Compound; System; Functional; Remark; Result
an adlayer of atomic Cl on Mo/Si-terminated tetragonal MoSi2(110); 1.25 nm² cell; rev-vdW-DF2; "not checked against measurements; the surface itself rearranges"; integral formation energy per adsorbate at 12.0 nm⁻², referred to gaseous Cl₂ -1.44 eV
OH adlayer on the Si-terminated C54 TiSi₂(111) surface; surface cell area 1.36 nm²; r2SCAN+rVV10//rev-vdW-DF2; "not checked against measurements; the surface itself rearranges"; adlayer formation energy per adsorbate at 6.6/nm², with gaseous H₂O and H₂ as reference states -1.18 eV
CH₃O* on Mo(321); surface cell area 1.11 nm²; RPBE//rev-vdW-DF2; "the surface itself rearranges; a forced packing, past saturation"; mean formation energy per adsorbate at 16.2 per nm², referenced to CH₄(g), H₂O(g) and H₂(g) 2.18 eV
CHC* on Ru(0001); surface cell area 1.02 nm²; rev-vdW-DF2; "at best metastable in rev-vdW-DF2; a forced packing, past saturation"; adlayer formation energy per adsorbate at 10.8/nm², with gaseous CH₄ and H₂ as reference states 3.44 eV